First-principles data

Calculations on Na4Y3NpS8 (R-3m, rhombohedral) with r2SCAN yield an atomic volume of 23 A^3/atom.
With r²SCAN+rVV10, we obtain for RbCaNpBr6 (P-31c, trigonal) an atomic volume of 38 A^3/atom.
With r2SCAN, we obtain for pyrochlore-type indium disilicate a 2p orbital population per O atom (occupied states) of 5.0 and a centre of gravity of the occupied O 2p states with respect to the top of the valence band of -3.14 eV.
Calculations on Ag2PdBr4 (Cmce, orthorhombic) with r²SCAN+rVV10 yield an E_above_hull of 15 meV per atom, a cohesive energy Ec of 2.79 eV/atom and a theoretical density of 5.89 g/cm³.